Calculated properties

loss of one H atom from adsorbed NH2NH to the Pt(111) surface, leaving NH2N* and H* | rev-vdW-DF2 (remark: not checked against measurements) | reaction energy with each species adsorbed separately 0.12 eV
SiN:H (Si-rich, amorphous, H content 13 at.%, model Si52N56H16), reaction Si-N + HBr → Si-Br + H-N of one molecule with one Si-N bond, at one 1.74 Å bond picked for a low transition state and for a low product, with the attacked Si bonded to 2 N and 2 Si, and the leaving N to 1 H and 2 Si at angles of 113° and 138° to the bond | r2SCAN+rVV10 (remark: the glass is a bond-switching model) | ZPE correction to the energy of the reactant complex (relative to the isolated molecule and pristine glass) 0.03 eV